Task: estimate the rev-vdW-DF2 result for the band of the Ge-Si stretch of Si bonded to three Cl and Ge (mixed with the skeletal bend at Si bonded to three Cl and Ge; symmetric Si-Cl stretch of Cl bonded to Si; one mode per cell) at the reacting site after the step SiCl2(g) + Cl* → SiCl3* (at a surface Ge atom next to Ge) on Si(001)-(2×1) surface covered with adsorbed chlorine (cell covering 2.4 square nanometres) (remark: the product may have lower forms).
Answer: ⟨d⟩ of the stretching bonds 2.403 Å

Task: estimate the rev-vdW-DF2 result for the band of the Si-O stretch of O bonded to Hf and Si (mixed with the Hf-O stretch of O bonded to Hf and Si; one mode per cell) at the reacting site after the step Hf-O-H* + HfCl4 → Hf-O-HfCl3* + HCl (earlier: HfCl4 binds at O-H and loses Cl as HCl, then H2O replaces the grafted group's Cl with OH, releasing HCl (three times)) on alpha-cristobalite SiO2 (101) surface carrying 4.9 × 10¹⁴ single silanols/cm² (cell covering 1.6 square nanometres) (remark: the product may have lower forms).
Answer: ⟨d⟩ of the stretching bonds 1.630 Å